First-principles data

## amorphous InGaZnO<sub>4</sub> with 6.9 OH/nm², band of the bend of OH bonded to Ga (mixed with the bend of OH bonded to two Zn; one mode per cell) at the reacting site before the step O-H* + O-SiH3* → (O)2SiH2* + H2 (earlier: SiH3(NiPr2) binds at O-H and loses NiPr2 as HNiPr2), 1.2 nm² cell
r2SCAN+rVV10 results
remark: one small patch, and a learned potential made the glass
proportion of the band due to the named motion: 64 %

## (101) surface of α-cristobalite SiO<sub>2</sub> with 4.9 Q³ silanols/nm², band of the bend of CH bonded to two C and Mg (mixed with the C-C stretch of CH bonded to two C and Mg; the 2nd highest in wavenumber of 4 such; 2 modes per cell) at the reacting site after the step O-SiMe3* + MgCp2 → O-Mg(C5H5)* + Si(C5H5)Me3 (earlier: SiMe3(NMe2) binds at O-H and loses NMe2 as HNMe2), 1.6 nm² cell
r2SCAN+rVV10 results
remark: the product may have lower forms
proportion of the band due to the named motion: 56 %

## OH-terminated α-Al<sub>2</sub>O<sub>3</sub>(0001) with 15.3 bridging OH nm⁻², band of the rock of CH3 bonded to Al (mixed with the bend of OH bonded to two Al; the lower in wavenumber of 2 such; one mode per cell) at the reacting site after the step O-SiMe3* + AlMe3 → O-AlMe2* + SiMe4 (earlier: SiMe3(NMe2) binds at O-H and loses NMe2 as HNMe2), 1.4 nm² cell
r2SCAN+rVV10 results
remark: the product may have lower forms; less sure, as it couples to atoms that were held
proportion of the band due to the named motion: 26 %

## bare (110)-oriented Mo, band of the antisymmetric stretch of H bonded to Mo and Si (mixed with the symmetric stretch of H bonded to Mo and Si; the higher in wavenumber of 2 such; one mode per cell) at the reacting site before the step SiH2Cl* → SiH2* + Cl* (earlier: SiH2Cl2 dissociates at its bond to Cl), 1.1 nm² cell
r2SCAN+rVV10 results
proportion of the band due to the named motion: 71 %